At the r²SCAN level, A15 Nb3Sn (Pm-3n) (remark: the magnetic order is undecided) shows a maximum on-site magnetic moment of 0.10 μB, a saturation magnetic polarisation Js of 0.08 T, a spin polarization ratio at the Fermi energy (absolute value) of 19 % and a lowest energy among non-FM spin configurations, referenced to FM of 2 meV per magnetic atom.
At the r2SCAN+rVV10 level, Ti3S4F (P1) shows a maximum on-site magnetic moment of 0.65 μB, a saturation magnetic polarisation Js of 0.01 T and a spin polarization ratio at the Fermi energy (absolute value) of 8 %.
According to r²SCAN, CaAg2WS4 (Imma, orthorhombic) has a maximum on-site magnetic moment of 0.96 μB, a saturation magnetic polarisation Js of 0.00 T, a spin polarization ratio at the Fermi energy (absolute value) of 0.00 % and a lowest energy among non-FM spin configurations, referenced to FM of -34 meV per magnetic atom.
According to r²SCAN, MgMn2ZnSn2 (P4mm, tetragonal) has a maximum on-site magnetic moment of 3.89 μB, a saturation magnetic polarisation Js of 0.73 T, a spin polarization ratio at the Fermi energy (absolute value) of 44 % and a lowest energy among non-FM spin configurations, referenced to FM of 5 meV per magnetic atom.
At the HSE06 level, V4O5 (I4/m, tetragonal) shows a maximum on-site magnetic moment of 1.78 μB, a saturation magnetic polarisation Js of 0.00 T and a lowest energy among non-FM spin configurations, referenced to FM of -259 meV per magnetic atom.
At the r2SCAN+rVV10 level, Zn2InCrS5 (P63/mmc) (remark: the magnetic order is undecided) shows a maximum on-site magnetic moment of 2.71 μB, a saturation magnetic polarisation Js of 0.19 T, a spin polarization ratio at the Fermi energy (absolute value) of 100 % and a lowest energy among non-FM spin configurations, referenced to FM of 0.0 meV per magnetic atom.
According to r²SCAN, VCrGe2 (Pbam, orthorhombic) (remark: the magnetic order is undecided) has a maximum on-site magnetic moment of 2.35 μB, a saturation magnetic polarisation Js of 0.00 T and a spin polarization ratio at the Fermi energy (absolute value) of 0.00 %.
At the r2SCAN+U level, Mn2WO5 (P-1, triclinic) shows a maximum on-site magnetic moment of 4.14 μB, a saturation magnetic polarisation Js of 0.00 T and a lowest energy among non-FM spin configurations, referenced to FM of -29 meV per magnetic atom.